{"compound": "diamond cubic silicon", "system": "substitutional N dopant neighboring a substitutional Ge dopant, charge 0, spin 1/2, about C3v symmetry, nucleus: Si with 4 Si at 2.34 to 2.36 Å, 3.84 Å from the atom with the most spin, mean of 6 alike", "method": "PBEsol on HSE06 geometries", "remark": "sensitive to the k-mesh; the isotropic part lacks core polarization", "²⁹Si Fermi contact term [MHz]": -4.09, "²⁹Si anisotropic hyperfine parameter b (with A∥ = a + 2b) [MHz]": 0.23}